{"formula": "hydrogenated amorphous silicon carbonitride (a-SiCN:H, 39 at.% H, Si₃₆N₂₂C₂₈H₅₄ cell)", "case": "reaction Si-C + H2S → Si-SH + H-C of one molecule with one Si-C bond, one representative bond, r = 1.85 Å, attacked atom Si (neighbors H ×1, N ×1, C ×2), leaving atom C (neighbors H ×1, Si ×3, angles to the bond 106°/110°/116°)", "xc": "r2SCAN+rVV10", "remark": "the glass is a bond-switching model", "zero-point correction to the energy of the molecule beside the bond before it reacts (relative to the free gas and the empty glass) [eV]": 0.07, "zero-point correction to the reaction energy (from the free gas and the empty glass) [eV]": 0.17}
{"formula": "amorphous Si₂₈B₆P₄O₇₅ (BPSG, 3 B : 2 P : 14 Si)", "case": "reaction P=O + HF → P(F)-OH of one molecule with one P=O bond, at one 1.45 Å bond picked as typical, with the attacked P bonded to O at 1.45, O at 1.57, O at 1.57 and O at 1.58 Å, and the double bond's O to P at 1.45 Å, the 2nd of 2 such", "xc": "r2SCAN+rVV10", "remark": "the glass is a bond-switching model", "zero-point correction to the energy of the molecule beside the bond before it reacts (relative to the free gas and the empty glass) [eV]": 0.07, "zero-point correction to the transition-state energy (relative to the free gas and the empty glass) [eV]": 0.04, "zero-point correction to the reaction energy (from the free gas and the empty glass) [eV]": 0.13}
{"formula": "porous OSG (SiCOH) with CH3/Si = 2/3 (Si₂₇C₁₈O₄₅H₅₄ cell)", "case": "reaction Si-CH3 + H2O → Si-OH + CH4 of one molecule with one Si-CH3 bond, attack at the Si of one SiO3C1 unit, 1.84 Å bond picked for low saddle-point energy, leaving C attached to 3 H and 1 Si at 110°, 111° and 111° to this bond", "xc": "r2SCAN+rVV10", "remark": "the glass is a bond-switching model; includes a lasting rearrangement of the glass", "zero-point correction to the energy of the molecule beside the bond before it reacts (relative to the free gas and the empty glass) [eV]": 0.07, "zero-point correction to the transition-state energy (relative to the free gas and the empty glass) [eV]": -0.03, "zero-point correction to the reaction energy (from the free gas and the empty glass, with the by-product removed to the gas) [eV]": 0.03}
{"formula": "amorphous SiOCN with 11 at.% H (Si₄₀O₄₀N₁₈C₁₀H₁₄ model)", "case": "reaction Si-N + HCl → Si-Cl + H-N of one molecule with one Si-N bond, single representative site, d(Si–N) = 1.81 Å, attacked Si coordination: 2 O + 2 N, leaving N coordination: 3 Si, ∠Si–N–Si = 106° and 127° to the breaking bond", "xc": "r2SCAN+rVV10", "remark": "the glass is a bond-switching model", "zero-point correction to the energy of the molecule beside the bond before it reacts (relative to the free gas and the empty glass) [eV]": 0.07, "zero-point correction to the reaction energy (from the free gas and the empty glass) [eV]": 0.16}
{"formula": "amorphous silicon oxycarbide with 9% C and no H (modelled as Si42C10O64)", "case": "reaction Si-C + NH3 → Si-NH2 + H-C of one molecule with one Si-C bond, at one 1.96 Å bond picked for a low product, with the attacked Si bonded to 3 O and 1 C, and the leaving C to 4 Si at angles of 105°, 106° and 127° to the bond", "xc": "r2SCAN+rVV10", "remark": "the glass is a bond-switching model; other bonds change too", "zero-point correction to the energy of the molecule beside the bond before it reacts (relative to the free gas and the empty glass) [eV]": 0.17}